{"compound": "wurtzite AlN", "space_group": "P63mc", "system": "Zr on Al's site next to a vacancy of Al, charge +1, spin 3/2, about Cs symmetry, nucleus: N with 2 Al at 1.84 to 1.85 Å and 1 Zr at 1.96 Å, 3.27 Å from the atom with the most spin", "method": "HSE06", "remark": "the ground state is unsure", "¹⁴N Fermi contact hyperfine constant [MHz]": 5.50, "¹⁴N anisotropic hyperfine constant b (A∥ = a + 2b) [MHz]": 2.25, "site spin magnetisation (Voronoi-cell integration) [electrons]": 0.145, "atomic s spin population ρ_s (PAW sphere) [electrons]": 0.007, "p-orbital spin population in the atom's PAW sphere [electrons]": 0.102}
{"compound": "h-BN", "space_group": "P6_3/mmc", "system": "Be dopant on a B site complexed with a C dopant on a B site, at the measured lattice, charge -1, spin 1/2, about Cs symmetry, nucleus: N with 1 C at 1.42 Å and 2 B at 1.44 to 1.48 Å, 1.42 Å from the atom with the most spin", "method": "r²SCAN on HSE06 geometries", "remark": "in a test radical the isotropic part was over 25% off the all-electron value", "¹⁴N Fermi contact hyperfine constant [MHz]": -6.63, "¹⁴N anisotropic hyperfine constant b (A∥ = a + 2b) [MHz]": 0.52}
{"compound": "hexagonal GaN", "system": "Mn dopant on a Ga site complexed with a Si dopant on a Ga site, charge 0, spin 5/2, about Cs symmetry, nucleus: N with 3 Ga at 1.90 to 1.91 Å and 1 Mn at 2.07 Å, 2.07 Å from the atom with the most spin, mean of 2 alike", "method": "DD-PBE0 on HSE06 geometries", "¹⁴N Fermi contact hyperfine constant [MHz]": 1.26, "¹⁴N anisotropic hyperfine constant b (A∥ = a + 2b) [MHz]": 0.36, "C_Q(¹⁴N) [MHz]": -1.51, "site spin magnetisation (Voronoi-cell integration) [electrons]": 0.071}